DFT results

Within r2SCAN molecular dynamics, the recoil ejection of SiCl from the surface of slab of Si(100)-(2×1) with the dimer atoms capped by one OH each along one side of the row and one H each along the other, and 3.4 OH per nm² subsequently exchanged for Cl (10.19 eV center-of-mass recoil of SiCl along the outward normal, with its Si atom 1.95 Å below the highest atom and 3 Si-Si bonds to the substrate, cell area 1.18 nm², T = 0 K, one trajectory) is found to have a force on the SiCl group directed back towards the surface at 9.44 fs of 3.52 eV/Å, a force on the SiCl group directed back towards the surface at 19.54 fs of 4.86 eV/Å, a force on the SiCl group directed back towards the surface at 32.53 fs of 3.84 eV/Å, a force on the SiCl group directed back towards the surface at 47.57 fs of 1.94 eV/Å, a force on the SiCl group directed back towards the surface at 65.17 fs of 1.70 eV/Å and a force on the SiCl group directed back towards the surface at 84.97 fs of 1.24 eV/Å.